DFT results

We ran HISS on an O vacancy with added N near the interface of GeO2 on Ge(001) (0.4 Å into the amorphous GeO2 from interface 1) (remark: one site in one model; not checked against measurements) and found that its energy change on passivation, with atoms exchanged with N2 molecules and the Fermi level at the centre of the germanium band gap (negative if energy is released) is 0.57 eV and its E(products) − E(reactants) for passivation by NH3 yielding 3/2 H2, with εF at germanium midgap is 1.79 eV.